Calculations on VFe2Pd6 (space group Fmmm) with r²SCAN (remark: doubtful) yield a lattice parameter a of 3.901 angstrom, a b of 11.26 angstrom, a lattice parameter c of 11.72 angstrom, a density ρ of 10.34 g/cm^3, an average nearest-neighbor distance of 2.631 angstrom and a closest atom–atom distance of 2.626 angstrom. With MS1, we obtain for the neutral V_Cs defect in tetragonal TcCs2Cl4I2 (space group #139) (36-atom supercell, elemental reference states) (remark: doubtful: it includes the strain energy of another functional's geometry) an energy of formation of 3.96 eV. With rev-vdW-DF2, we obtain for tetragonal Al2NiRu2Ti (space group #99) a DOS near EF (about ±0.4 eV) of 0.437 states/eV per atom. With HSE06+D3(BJ), we obtain for trigonal Ti3S5Te (space group #157) (remark: doubtful) a calculated band gap of 0.28 eV. Calculations on orthorhombic GaAl3Pt2Rh4Ir2Mn4 (space group #42) with GGA-PBEsol yield a density ρ of 11.89 g/cm^3, an average nearest-neighbor distance of 2.589 angstrom, a lattice parameter a of 8.494 angstrom, a b of 8.497 angstrom, a lattice parameter c of 12.05 angstrom and an avg. distance from Al to its 14 NNs of 2.775 angstrom. Calculations on the In_Ga defect in rhombohedral GaPd2RhSc4 (space group #166) (1 out of 4) with GGA-PBEsol yield a DOS near EF (about ±0.4 eV) of 0.641 states/eV per atom. Calculations on Co3NiCu6 (space group C2) with EAM (force field) yield a S-wave velocity of the polycrystalline material of 2.597 km s⁻¹ and an elastic-constant Debye temperature TD of 382.3 K. With r²SCAN, we obtain for the Zr_Ti defect (12-fold site) in tetragonal Ti3B2 (space group #127) (1 out of 18) an energy of substitution of 0.88 eV. With r²SCAN, we obtain for trigonal SnPtPd (space group #157) a lattice parameter a of 7.318 angstrom and a lattice parameter c of 3.365 angstrom. With GGA-PBEsol, we obtain for the neutral V_B defect (site 1 of 3) in hexagonal CrB2 (space group #194) (boron-rich, 48 atoms/cell) an energy of formation of 1.35 eV. With N12, we obtain for an ultrathin sheet of monoclinic Mo3W2S10 (space group #8) (2-layer-thick film) (remark: doubtful) an electron affinity χ of 4.09 eV. With r²SCAN, we obtain for the (11-20) surface of hexagonal ZnBaSi (space group #194) (6.4 Å slab) an average nearest-neighbor distance of 2.693 angstrom, a vertical distance between the film's topmost and bottommost nuclei of 4.649 angstrom and a closest atom–atom distance of 2.345 angstrom. With SevenNet-0 (machine-learned potential), we obtain for orthorhombic W3Mo5Ta (space group #44) a S-wave velocity of the polycrystalline material of 1.428 km s⁻¹ and an elastic-constant Debye temperature TD of 191.2 K. With r2SCAN+SOC, we obtain for the (100) surface of monoclinic CuPt5 (space group #12) (11.6 Å slab) a DOS near EF (about ±0.2 eV) of 1.133 states/eV per atom. With r²SCAN, we obtain for the neutral V_Sr defect (next to 4 Pd, 6 Sr and 3 Zn) in orthorhombic Zn3PdSr4 (space group #25) (32-atom supercell, elemental reference states) an energy of formation of 1.77 eV. Calculations on the Al_Si defect in orthorhombic Ba2SiS4 (space group #40) (1 out of 4) with r2SCAN+D3(BJ) yield a calculated largest Eg near the Fermi energy of 3.485 eV and a calculated energy separation between the highest filled and lowest empty states of 0.000 eV. Calculations on orthorhombic Co3Ir3MoNb (space group #38) with r²SCAN yield an atomic volume of 13.6 Å³ per atom. With GGA-PBEsol, we obtain for the (010) surface of Cs2AgVS4 (space group Fddd) (7.0 Å film) an IP of 4.40 eV. Calculations on the Be_Ge defect in rhombohedral GeBi2Te4 (space group #166) (1 out of 4) with rVV10 yield an energy of substitution of 0.49 eV. With SevenNet-0 (machine-learned potential), we obtain for the (010) surface of orthorhombic HgCd2O3 (space group #44) (10.8 Å slab) a surface energy γ of 0.60 J/m². Calculations on the (110) surface of orthorhombic SnRh2 (space group #62) (8.4 Å slab) with HSE06 yield a calculated band gap of 0.00 eV. With vdW-DF2, we obtain for S substituting for Te (next to 4 Cd) in Cd3Hg2Te5 (space group Cm) (1 in 15) (remark: doubtful: it includes the strain energy of another functional's geometry) an energy of substitution of -0.40 eV. Calculations on the Pd_Pt defect in rhombohedral PtB (space group #166) (1 out of 14) with WC (remark: doubtful: it includes the strain energy of another functional's geometry) yield an energy of substitution of 0.20 eV. With GGA-PBEsol, we obtain for the (100) surface of InP (space group P42/mnm) (7.2 Å film) an IP of 5.25 eV. As measured, InP (F-43m) has an ionisation energy of 5.65 eV ((100) face, cleaned and annealed surface, UV photoemission).